Simulation summary

A surface W atom (bonded to 10 W, and to Mg of the adsorbate; 0.1 Å below the adsorbate-free surface's top heavy atom; one of 2 alike) beside intact adsorbed MgCp2 on bare W(110) (coverage 0.88 per nm²) was studied in PBEsol ΔSCF on r2SCAN+rVV10 geometries (remark: its lab check passed, but had no case like this; partly dissociated, with a bond stretched by over 18%), where its binding energy of the W 4f7/2 photoemission line (zero at the Fermi level, calibrated using one measured line) equals 30.92 eV and its W 4f7/2 CLS relative to the substrate component equals -0.47 eV.